An ordered monolayer of the phosphonic acid C10H6F17O3P (R-PO(OH)2 → RPO3* + H2, R = 1H,1H,2H,2H-perfluorodecyl) on bare (111)-oriented copper surface (2.6 molecules per nm², 1 per cell) was studied in optB88-vdW on rev-vdW-DF2 geometries (remark: this kind of calculation missed its lab check; such changes were mostly too negative; noisy by about 0.05 eV), where its work function shift relative to the uncoated surface equals 0.90 eV.
the bimolecular surface reaction of Al(CH3)2 and MoF6 adsorbates to Al(CH3)2F and MoF5 adsorbates on the (110) face of molybdenum was studied in optB88-vdW//rev-vdW-DF2 (remark: the same calculation in rev-vdW-DF2 missed its lab check; an adsorbed state has a lower form, perhaps behind a barrier; only an estimate, as no saddle converged; the top lies below the separated reactants or products), where its activation energy relative to the separately adsorbed reactants equals -0.45 eV.
An O interstitial neighboring a H interstitial in zinc blende SiGe (an ordered alloy, charge +1, C1 symmetry, local vibrational mode: the highest of 5 found about its light atoms, mainly a stretch of O-H) was studied in r2SCAN (remark: further local modes may be missing), where its ν_anh(0→1) of the uncoupled mode equals 3136 1/cm, its first-overtone band position including anharmonicity equals 5948 1/cm, its anharmonic fundamental ν01 after H → D isotopic substitution equals 2342 1/cm, its anharmonic H/D frequency ratio equals 1.339 and its relative anharmonic correction to the harmonic frequency equals -8.2 %.
Within HSE06-D3(BJ)//r2SCAN+rVV10, the ligand transfer F* + BCl3 → Cl* + BFCl2, which hands Cl to a top Hf atom (originally bonded to 5 F and 3 O; already with 2 Cl in place of as many F; already 2.8 Å from its original site) on fluorinated (-111) surface of monoclinic HfO2 with 18.3 F atoms per nm² (1.31 nm² cell) (remark: not checked against measurements; the starting surface has a lower form; the surface is metastable, as it has a lower form) is found to have a reactant adsorption energy before reaction (negative means binding) of -0.69 eV and a reaction energy from the separated reactants to the separated products, in the surface's lowest form found of -0.50 eV.